Simulation summary

tetragonal NiPd3 in P4/mmm by DFT (r2SCAN) -> E_f -0.02 eV atom⁻¹
SnSO4 in Pnma by r2SCAN+rVV10 -> shear modulus G 16.5 GPa, Young's modulus 41.7 GPa, transverse contraction ratio 0.26, density 4.31 g cm⁻³, K 26.4 GPa, elastic anisotropy index Aᵁ 0.82; vs expt.: density 4.15 g/cm³ (experimental, not X-ray)
Cr4RuRh in F-43m by DFT (r2SCAN) -> CIE 1976 lightness 86, a* -2, yellowness (b*) 0.00, chroma in the CIE L*a*b* colour space 2
trigonal Pa(SO4)2Br in P-3m1 by DFT (r2SCAN) -> calculated energy gap 1.69 eV
rhombohedral La2MgTiO6 in R-3 by DFT (r2SCAN) -> effective mass of conduction electrons within the a–b plane 3.1 m_e, electron effective mass along c 2.8 m_e
Cs3SnPSe7 in P-1 by hybrid DFT (HSE06) -> calculated minimum direct energy gap 2.48 eV, calculated E_g (with SOC) 2.42 eV, calculated lowest direct energy gap with spin–orbit effects 2.46 eV; vs expt.: band gap 2.09 eV (triclinic)
monoclinic Ba3Sr2CaTe6 in C2/m by r2SCAN+rVV10 -> shear modulus G 20.9 GPa, Young's modulus 52.3 GPa, transverse contraction ratio 0.25, density 4.92 g cm⁻³, K 35.1 GPa, elastic anisotropy index Aᵁ 1.2
triclinic MnV2TeO7 in P-1 by r2SCAN+U -> 44 component of the elastic stiffness tensor in Voigt notation 20.7 GPa, 55 component of the elastic stiffness tensor in Voigt notation 24.7 GPa, 66 component of the elastic stiffness tensor in Voigt notation 58.1 GPa, 14 component of the elastic stiffness tensor in Voigt notation -0.9 GPa, 15 component of the elastic stiffness tensor in Voigt notation 1.5 GPa, 16 component of the elastic stiffness tensor in Voigt notation 1.1 GPa
tetragonal BaPt4Au8 in I4/mmm by DFT (r2SCAN) -> N_5d(E_F) of Ba in states/(eV·Ba atom) 0.19, N_5d(E_F) of Pt in states/(eV·Pt atom) 0.62, N_5d(E_F) of Au in states/(eV·Au atom) 0.15
Mo2Rh5Pt in Amm2 by DFT (r2SCAN) -> ε″ (interband, 0.5 eV) 88, ε″ (interband, 0.75 eV) 62, ε″ (interband, 1 eV) 51, ε″ (interband, 1.25 eV) 48, ε″ (interband, 1.5 eV) 50, ε″ (interband, 2 eV) 53
rhombohedral CaPuI6 in R-3 by r2SCAN+rVV10 -> valence-band hole effective mass within the ab plane 4.8 m_e, c-axis hole effective mass 1.5 m_e
SrGeTeO6 in P312 by r2SCAN shifted to the HSE06 gap -> refractive index perpendicular to the c axis at 589 nm 1.82, c-axis refractive index at 589 nm 1.77